MgV2Se3 in P63/mcm | r2SCAN+rVV10 | density 5.32 g/cm³ | energy above competing phases 18 meV/atom | cohesive energy 4.48 eV/atom
MoF4 in C2/c | r2SCAN+U+rVV10 | net magnetic moment 0.00 μB per atom
Pb2F3 in Im-3m, cubic | r2SCAN+rVV10 (remark: the magnetic order is undecided) | largest atomic moment 0.07 μB | magnetisation 0.03 T | size of the spin polarisation at Fermi level 54 %
RuBiF7 in P2_1, monoclinic | r2SCAN+rVV10 | formation energy -2.27 eV per atom
FeNiCs2O4 in P-1, triclinic | HSE06 | largest atomic moment 3.67 μB | magnetisation 0.00 T | lead of parallel spins over the best other order -465 meV per magnetic atom
Sb3S4 in Pnma, orthorhombic | r2SCAN+rVV10 | density 4.44 g/cm³ | energy above competing phases 52 meV/atom | cohesive energy 3.21 eV/atom | states at Fermi level 0.05 per eV per atom
YGa3N4 in Cmc21 | PET-MAD, harmonic, on a structure that the potential relaxed and DFT didn't | lowest optical phonon at Γ (negative if imaginary) by a learned potential 23 cm⁻¹ | highest phonon at Γ without the LO shift by a learned potential 776 cm⁻¹ | lowest phonon among the waves that double the cell (negative if imaginary) by a learned potential 11 cm⁻¹ | most imaginary phonon (negative, or 0 if there is none) by a learned potential 0 cm⁻¹ | top of the phonon spectrum by a learned potential 776 cm⁻¹ | mean phonon frequency by a learned potential 380 cm⁻¹
Al2Pd2Ba in I4/mmm, tetragonal | r2SCAN | shear modulus 20 GPa | Young's modulus 54 GPa